Simulation summary

Al6Si5 (space group R-3c) / r2SCAN+rVV10 / hole mass (harmonic mean over directions): 0.362 m_e
Pb4GeS4Se (space group R3m, No. 160) / DFT (r2SCAN) / hole mass (harmonic mean over directions): 0.167 m_e
AlNaRbCsH6 (space group F-43m, No. 216) / DFT-LDA / hole mass (harmonic mean over directions): 0.959 m_e
SnPb4Se2Te3 (space group R3m, No. 160) / DFT (r2SCAN) / hole mass (harmonic mean over directions): 0.155 m_e
LuBiO2S (space group P3m1) / DFT (PBEsol) / hole mass (harmonic mean over directions): 0.601 m_e / shear modulus (Hill average): 55.21 GPa / Young's modulus (Hill average): 143.6 GPa / elastic constant C11: 179.0 GPa / elastic constant C12: 90.27 GPa
Sc3TaO7 (space group C2221) / DFT (PBEsol) / hole mass (harmonic mean over directions): 1.872 m_e
Tl2ZrCl4I2 (space group C2/m) / SOGGA / hole mass (harmonic mean over directions): 0.742 m_e
ZnAsSe2S (space group P-1, No. 2) / r2SCAN+D3(BJ) (remark: doubtful) / hole mass (harmonic mean over directions): 0.839 m_e
HgZn3Te4 (space group P3m1) / PBEsol+U / hole mass (harmonic mean over directions): 0.189 m_e
Mg3CdO4 (space group P-4m2, No. 115) / DFT (PBEsol) (remark: doubtful) / hole mass (harmonic mean over directions): 1.202 m_e
Li2Ca2SbBi (space group P-6m2, No. 187) / r2SCAN+D4 / hole mass (harmonic mean over directions): 0.173 m_e
Sr2ZnBiAs (space group Cmc21) / EV93 (remark: doubtful: the gap is so narrow that the bands may be inverted) / hole mass (harmonic mean over directions): 0.145 m_e
Pb4SrSe5 (space group Immm, No. 71) / OFR2 / hole mass (harmonic mean over directions): 0.220 m_e
SnAl2CaO6 (space group R3, No. 146) / DFT-LDA (remark: doubtful) / hole mass (harmonic mean over directions): 2.466 m_e
Zr3HfS3Se5 (space group P3m1, No. 156) / HLE17 / hole mass (harmonic mean over directions): 0.360 m_e
Al3InAsSb3 (space group R3m, No. 160) / mBEEF / hole mass (harmonic mean over directions): 0.186 m_e
Sn2AgCsO3 (space group C2, No. 5) / DFT (r2SCAN) / hole mass (harmonic mean over directions): 0.756 m_e
Ba2CN2O (space group R-3m, No. 166) / DFT (r2SCAN) / hole mass (harmonic mean over directions): 1.127 m_e
InZn2LiO4 (space group I-42m, No. 121) / DFT (r2SCAN) / hole mass (harmonic mean over directions): 0.721 m_e
AgYS2 (space group C2/m, No. 12) / WC / hole mass (harmonic mean over directions): 0.421 m_e
Mg3ZnSeTe3 (space group Cm) / DFT (r2SCAN) / hole mass (harmonic mean over directions): 0.450 m_e / shear modulus (Hill average): 16.56 GPa / Young's modulus (Hill average): 43.96 GPa / Poisson's ratio (Hill average): 0.327 / longitudinal speed of sound in a polycrystal: 3.977 km/s
half-Heusler CoVGe / LDA (VWN) (remark: doubtful) / hole mass (harmonic mean over directions): 0.760 m_e
Sr2SI2 (space group P-3m1, No. 164) / vdW-DF2 / hole mass (harmonic mean over directions): 0.746 m_e / shear modulus (Hill average): 9.19 GPa / Young's modulus (Hill average): 23.59 GPa / elastic constant C11: 40.98 GPa / elastic constant C12: 12.55 GPa
SrBaLi2P2 (space group P-3m1, No. 164) / WC / hole mass (harmonic mean over directions): 0.294 m_e